1. NbSe$_2$ (niobium(IV) selenide) (P6$_3$/mmc): rev-vdW-DF2 density of states within about 0.4 eV of the Fermi level 0.597 states/eV per atom
2. hafnium tungsten titanium carbide Hf$_2$WTi$_2$C$_5$ (R3m): revPBE density of states within about 0.4 eV of the Fermi level 0.241 states/eV per atom
3. yttrium ruthenium boride YRu$_3$B$_2$ (P6/mmm), Hf substituting for Y, 1/6 substitution: LDA density of states within about 0.4 eV of the Fermi level 0.632 states/eV per atom
4. ordered Hf$_{0.6}$Zr$_{0.4}$C (R-3m), Sc substituting for Zr, dopant: Sc, 16.7%: PBE density of states within about 0.4 eV of the Fermi level 0.164 states/eV per atom
5. TaZrSiGe (Pmmm): PBE density of states within about 0.4 eV of the Fermi level 0.502 states/eV per atom, energy of mixing from Zr2SiGe and Ta2SiGe in the Pmmm structure 23.68 meV/atom
6. fcc Ca (Fm-3m): PW91 density of states within about 0.4 eV of the Fermi level 1.188 states/eV per atom
7. Ti$_2$Zr$_2$C$_3$N (R3m), Nb substituting for Ti (next to 6 C), dopant: Nb, 12.5%: r2SCAN density of states within about 0.4 eV of the Fermi level 0.226 states/eV per atom
8. cubic antiperovskite MgCNi$_3$, neutral missing C atom, 35-site supercell: r2SCAN density of states within about 0.4 eV of the Fermi level 0.598 states/eV per atom, spin polarisation near the Fermi level -11.99 %, net spin moment of the cell 5.231 μB, largest spin moment on one atom 0.358 μB